- a C dangling bond (backed by three Si) near the interface of SiO2 on the polar faces of 4H-SiC (model 2), 0.8 Å into the 4H-SiC from interface 2, the C face, (000-1), of 4H-SiC against SiO2, total charge 0, reaction: C• + H2 → C-H + H: LC-ωPBE (remark: one path at one site in one model; the same calculation in HSE06 missed its lab check) energy of the initial state relative to the neutral dangling bond alone and H2 in the gas 0.15 eV, energy of the transition state relative to the neutral dangling bond alone and H2 in the gas 0.64 eV, energy of the final state relative to the neutral dangling bond alone and H2 in the gas 0.02 eV, reaction energy from separated reactants to separated products -0.06 eV
- an In dangling bond (backed by two P and one O) near the interface of Al2O3 on In-terminated InP(001), 0.5 Å into the InP from interface 1, the upper cation-terminated (001) face of InP against Al2O3, total charge 0, reaction: In• + H2 → In-H + H: r²SCAN+rVV10 (remark: one path at one site in one model; the released atom ends up bonded, not free; not checked against measurements) energy of the initial state relative to the neutral dangling bond alone and H2 in the gas -0.12 eV, energy of the transition state relative to the neutral dangling bond alone and H2 in the gas 1.07 eV, reaction energy from separated reactants to separated products 1.83 eV
- •Si≡N3 defect near the interface of Si₃N₄ on polar-face GaN, 5.1 Å into the amorphous Si3N4 from interface 2, the N face, (000-1), of GaN against Si3N4, total charge 0, reaction: Si• + H2 → Si-H + H: LC-ωPBE (remark: one path at one site in one model; not checked against measurements) energy of the initial state relative to the neutral dangling bond alone and H2 in the gas 0.41 eV, energy of the transition state relative to the neutral dangling bond alone and H2 in the gas 0.85 eV, energy of the final state relative to the neutral dangling bond alone and H2 in the gas 0.61 eV, reaction energy from separated reactants to separated products 0.42 eV
- N DB with three Ga back bonds near the SiO₂/GaN interfaces on the polar faces, 0.9 Å into the GaN from interface 2, the N face, (000-1), of GaN against SiO2, total charge 0, reaction: N• + H2 → N-H + H: RPBE (remark: one path at one site in one model; not checked against measurements) energy of the initial state relative to the neutral dangling bond alone and H2 in the gas 0.20 eV, energy of the final state relative to the neutral dangling bond alone and H2 in the gas -0.02 eV, reaction energy from separated reactants to separated products -0.12 eV
- threefold-coordinated Ge atom with three Ge neighbors close to the interface of Ge(001) with nitrided GeO₂, 0.9 Å into the Ge from interface 1, total charge 0, reaction: Ge• + H2 → Ge-H + H: LC-ωPBE (remark: one path at one site in one model; the released atom ends up bonded, not free; not checked against measurements) energy of the initial state relative to the neutral dangling bond alone and H2 in the gas 0.27 eV, energy of the transition state relative to the neutral dangling bond alone and H2 in the gas 1.64 eV, reaction energy from separated reactants to separated products 1.23 eV
- silicon dangling bond with two silicon back bonds and one oxygen back bond near the interface of lanthanum-doped HfO₂ on SiO₂/Si(001), 0.5 Å into the Si from interface 1, the upper (001) face of Si against SiO2, total charge 0, reaction: Si• + H2 → Si-H + H: r²SCAN+rVV10 (remark: one path at one site in one model; the released atom ends up bonded, not free; may include a change elsewhere in the stack; the same calculation in HSE06 missed its lab check) energy of the initial state relative to the neutral dangling bond alone and H2 in the gas -0.15 eV, energy of the transition state relative to the neutral dangling bond alone and H2 in the gas 0.79 eV, reaction energy from separated reactants to separated products 0.99 eV
- O₂Si≡Si• centre near the SiO₂/Si(110) interface, 1.4 Å into the amorphous SiO2 from interface 1, total charge 0, reaction: Si• + H2 → Si-H + H: HISS (remark: one path at one site in one model; the released atom ends up bonded, not free; the same calculation in HSE06 missed its lab check) energy of the initial state relative to the neutral dangling bond alone and H2 in the gas 0.13 eV, energy of the transition state relative to the neutral dangling bond alone and H2 in the gas 0.93 eV, energy of the final state relative to the neutral dangling bond alone and H2 in the gas 0.19 eV, reaction energy from separated reactants to separated products 0.63 eV
- Ga dangling bond backed by two As atoms and one O atom near the Al₂O₃ interface with the cation-terminated (001) face of In₀.₅Ga₀.₅As, 0.5 Å into the In0.5Ga0.5As from interface 1, the upper cation-terminated (001) face of In0.5Ga0.5As against Al2O3, total charge 0, reaction: Ga• + H2 → Ga-H + H: LC-ωPBE (remark: one path at one site in one model; the released atom ends up bonded, not free; not checked against measurements) energy of the initial state relative to the neutral dangling bond alone and H2 in the gas 0.01 eV, energy of the transition state relative to the neutral dangling bond alone and H2 in the gas 0.97 eV, reaction energy from separated reactants to separated products 1.20 eV
- a Ga dangling bond (backed by three N) near the interface of SiO2 on the polar faces of Al0.25Ga0.75N, 0.6 Å into the Al0.25Ga0.75N from interface 1, the metal face, (0001), of Al0.25Ga0.75N against SiO2, total charge 0, reaction: Ga• + H2 → Ga-H + H: RPBE (remark: one path at one site in one model; the H2 is bound to the site; the released atom ends up bonded, not free; not checked against measurements) energy of the initial state relative to the neutral dangling bond alone and H2 in the gas 0.11 eV, energy of the transition state relative to the neutral dangling bond alone and H2 in the gas 1.41 eV, energy of the final state relative to the neutral dangling bond alone and H2 in the gas 0.35 eV, reaction energy from separated reactants to separated products 1.53 eV
- Ge dangling bond back-bonded to three Ge atoms near the HfO₂/Ge(001) interface, 0.7 Å into the Ge from interface 2, the lower (001) face of Ge against HfO2, total charge 0, reaction: Ge• + H2 → Ge-H + H: r²SCAN+rVV10 (remark: one path at one site in one model; the released atom ends up bonded, not free; an end point may not be fully relaxed; not checked against measurements) energy of the initial state relative to the neutral dangling bond alone and H2 in the gas 0.34 eV, reaction energy from separated reactants to separated products 1.49 eV
- near-interface Si dangling bond with two Si and one Ge back-bonds at SiO₂ on Si-strained Si₀.₇₅Ge₀.₂₅(110), 0.8 Å into the Si0.75Ge0.25 from interface 2, total charge 0, reaction: Si• + H2 → Si-H + H: HSE06 (remark: one path at one site in one model; the released atom ends up bonded, not free; this method missed its lab check) energy of the initial state relative to the neutral dangling bond alone and H2 in the gas 0.23 eV, energy of the transition state relative to the neutral dangling bond alone and H2 in the gas 1.22 eV, energy of the final state relative to the neutral dangling bond alone and H2 in the gas 0.87 eV, reaction energy from separated reactants to separated products 1.22 eV
- Si2N2O on Si(001), Si dangling bond (backed by three Si, a centre of the Pb family) near the interface, 0.8 Å into the Si from interface 1, total charge 0, reaction: Si• + H2 → Si-H + H: HISS (remark: one path at one site in one model; the released atom ends up bonded, not free; an end point may not be fully relaxed; the same calculation in HSE06 missed its lab check) energy of the initial state relative to the neutral dangling bond alone and H2 in the gas 0.38 eV, energy of the transition state relative to the neutral dangling bond alone and H2 in the gas 1.31 eV, reaction energy from separated reactants to separated products 1.21 eV
- near-interface Si dangling bond with two Si and one Ge back-bonds at SiO₂ on Si-strained Si₀.₅Ge₀.₅(001), 0.8 Å into the Si0.5Ge0.5 from interface 2, total charge 0, reaction: Si• + H2 → Si-H + H: HSE06 (remark: one path at one site in one model; the released atom ends up bonded, not free; this method missed its lab check) energy of the initial state relative to the neutral dangling bond alone and H2 in the gas 0.31 eV, energy of the transition state relative to the neutral dangling bond alone and H2 in the gas 1.36 eV, reaction energy from separated reactants to separated products 1.16 eV
- a Ge dangling bond (backed by two Ge and one O) near the interface of SiO2 on Ge(001), 0.6 Å into the Ge from interface 1, total charge 0, reaction: Ge• + H2 → Ge-H + H: RPBE (remark: one path at one site in one model; the released atom ends up bonded, not free; not checked against measurements) energy of the initial state relative to the neutral dangling bond alone and H2 in the gas 0.51 eV, energy of the transition state relative to the neutral dangling bond alone and H2 in the gas 1.26 eV, reaction energy from separated reactants to separated products 1.74 eV
- Si dangling bond back-bonded to three Si atoms near the Al₂O₃/Si(001) interface, 0.5 Å into the Si from interface 2, the lower (001) face of Si against Al2O3, total charge 0, reaction: Si• + H2 → Si-H + H: HSE06 (remark: one path at one site in one model; the released atom ends up bonded, not free; this method missed its lab check) energy of the initial state relative to the neutral dangling bond alone and H2 in the gas 0.16 eV, energy of the transition state relative to the neutral dangling bond alone and H2 in the gas 1.17 eV, energy of the final state relative to the neutral dangling bond alone and H2 in the gas 0.17 eV, reaction energy from separated reactants to separated products 1.06 eV
- Si dangling bond back-bonded to three Si atoms near the HfO₂/Si(001) interface, 0.7 Å into the Si from interface 2, the lower (001) face of Si against HfO2, total charge 0, reaction: Si• + H2 → Si-H + H: RPBE (remark: one path at one site in one model; the released atom ends up bonded, not free; the same calculation in HSE06 missed its lab check) energy of the initial state relative to the neutral dangling bond alone and H2 in the gas 0.30 eV, energy of the transition state relative to the neutral dangling bond alone and H2 in the gas 1.26 eV, energy of the final state relative to the neutral dangling bond alone and H2 in the gas 0.28 eV, reaction energy from separated reactants to separated products 1.37 eV
- an N dangling bond (backed by two Si) near the interface of Si3N4 on the polar faces of Al0.25Ga0.75N, 2.4 Å into the amorphous Si3N4 from interface 2, the N face, (000-1), of Al0.25Ga0.75N against Si3N4, total charge 0, reaction: N• + H2 → N-H + H: HSE06 (remark: one path at one site in one model; the released atom ends up bonded, not free; not checked against measurements) energy of the initial state relative to the neutral dangling bond alone and H2 in the gas 0.39 eV, energy of the transition state relative to the neutral dangling bond alone and H2 in the gas 1.34 eV, reaction energy from separated reactants to separated products 0.34 eV
- Si₂Ge≡Si• defect at a HfO₂/SiO₂ dielectric on Si₀.₇₅Ge₀.₂₅(001) pseudomorphic to Si, 0.4 Å into the Si0.75Ge0.25 from interface 1, the upper (001) face of Si0.75Ge0.25 against SiO2, total charge 0, reaction: Si• + H2 → Si-H + H: HISS (remark: one path at one site in one model; the released atom ends up bonded, not free; the same calculation in HSE06 missed its lab check) energy of the initial state relative to the neutral dangling bond alone and H2 in the gas -0.25 eV, energy of the transition state relative to the neutral dangling bond alone and H2 in the gas 1.08 eV, reaction energy from separated reactants to separated products 1.00 eV
- arsenic dangling bond with two Ga back-bond neighbors near the interface between Al₂O₃ and As-terminated GaAs(001), 0.7 Å into the GaAs from interface 1, the upper As-terminated (001) face of GaAs against Al2O3, total charge 0, reaction: As• + H2 → As-H + H: RPBE (remark: one path at one site in one model; the released atom ends up bonded, not free; not checked against measurements) energy of the initial state relative to the neutral dangling bond alone and H2 in the gas 0.56 eV, reaction energy from separated reactants to separated products 1.95 eV
- Si dangling bond back-bonded to three C atoms near the Al₂O₃/4H-SiC(0001) interface, 0.9 Å into the 4H-SiC from interface 1, the Si face, (0001), of 4H-SiC against Al2O3, total charge 0, reaction: Si• + H2 → Si-H + H: RPBE (remark: one path at one site in one model; the H2 is bound to the site; the same calculation in HSE06 missed its lab check) energy of the initial state relative to the neutral dangling bond alone and H2 in the gas 1.24 eV, reaction energy from separated reactants to separated products 1.08 eV
- Si dangling bond (two Si and one O back bonds) near the interface of Hf₀.₅Zr₀.₅O₂ on Si(001) with a SiO₂ interlayer, 0.5 Å into the Si from interface 4, the lower (001) face of Si against SiO2, total charge 0, reaction: Si• + H2 → Si-H + H: r²SCAN (remark: one path at one site in one model; the released atom ends up bonded, not free; the same calculation in HSE06 missed its lab check) energy of the initial state relative to the neutral dangling bond alone and H2 in the gas -0.17 eV, energy of the transition state relative to the neutral dangling bond alone and H2 in the gas 0.91 eV, energy of the final state relative to the neutral dangling bond alone and H2 in the gas -0.53 eV, reaction energy from separated reactants to separated products 1.02 eV
- two-Si-backed N dangling-bond trap near the Si₃N₄-on-Si(001) interface, 0.4 Å into the Si from interface 1, total charge 0, reaction: N• + H2 → N-H + H: RPBE (remark: one path at one site in one model; the released atom ends up bonded, not free; the reactants have a lower arrangement; not checked against measurements) energy of the initial state relative to the neutral dangling bond alone and H2 in the gas 1.09 eV
- Si(001)/Si₄O₅N₂ interface, Si dangling bond (backed by three Si, a centre of the Pb family) near the interface, 0.9 Å into the Si from interface 1, total charge 0, reaction: Si• + H2 → Si-H + H: HISS (remark: one path at one site in one model; the released atom ends up bonded, not free; the reactants have a lower arrangement; the same calculation in HSE06 missed its lab check) energy of the initial state relative to the neutral dangling bond alone and H2 in the gas 0.75 eV
- germanium dangling bond with two Ge neighbors and one O neighbor, near the interface between Ge(001) and Al₂O₃, 0.3 Å into the Ge from interface 2, the lower (001) face of Ge against Al2O3, total charge 0, reaction: Ge• + H2 → Ge-H + H: HISS (remark: one path at one site in one model; the released atom ends up bonded, not free; an end point may not be fully relaxed; the path dips below its start; not checked against measurements) energy of the initial state relative to the neutral dangling bond alone and H2 in the gas 0.28 eV